First-principles data

GGA-PBEsol run on Lu2Ge2O7 (C2/m) (remark: doubtful) finished: directionally averaged hole effective mass (harmonic mean) = 2.646 mₑ
MS-B86bl run on InAl4P5 (Cm) (remark: doubtful) finished: directionally averaged hole effective mass (harmonic mean) = 0.395 mₑ
r²SCAN run on HfTeH2 (I4mm) finished: directionally averaged hole effective mass (harmonic mean) = 0.495 mₑ
r²SCAN run on HgZn2SeTe2 (Imm2) finished: directionally averaged hole effective mass (harmonic mean) = 0.151 mₑ